BiSbS₃ (#8), two-dimensional crystal, 1 ML by PBE+D3 -> E_vac − E_CBM 4.87 eV
NaSbSeTe(112̄0) surface (#160), t_film = 4.2 Å by SCAN -> E_vac − E_CBM 2.89 eV
β-tritin tetranitride(0001) surface, t_film = 6.9 Å by r2SCAN -> E_vac − E_CBM 5.44 eV
ordered InP₀.₇₅As₀.₂₅(010) surface (#8), t_film = 8.4 Å by r2SCAN -> E_vac − E_CBM 3.80 eV
Ta₂O₅ (ditantalum pentoxide) (#59), (010) face, t_film = 6.5 Å by r2SCAN -> E_vac − E_CBM 3.46 eV; vs observed: Ta2O5 (phase not stated): electron affinity = 3.3 eV
β-trigermanium tetranitride(0001) surface (#176), t_film = 6.2 Å by PBE -> E_vac − E_CBM 4.98 eV
Pb3SnI8 (P2/m), sheet, 2 layers by PBE0@PBE (remark: doubtful: the step to a band edge, which was taken from another method's bands, may not hold here) -> E_vac − E_CBM 3.25 eV
Cd₂SnO₄ (dicadmium stannate), (010)-oriented film, approximately 10 Å thick, with Ge on the outermost Cd sites by HSE06@PBE -> E_vac − E_CBM 4.46 eV
Ga₃As₂P(100) surface (#119), t_film = 6.0 Å by PBEsol -> E_vac − E_CBM 4.96 eV
zinc-blende gallium monophosphide(110) surface, t_film = 9.7 Å by PBE -> E_vac − E_CBM 4.28 eV; vs observed: electron affinity = 3.45 eV (single crystal, (110) face, cleaved surface, approximate preliminary value, photoemission)
In3AsSb2 (I-4m2), (100) surface, 6.8 Å film by LDA -> E_vac − E_CBM 4.70 eV
Sb2Te3 (R-3m), sheet, 1 layer by r2SCAN+D3(BJ) -> E_vac − E_CBM 4.06 eV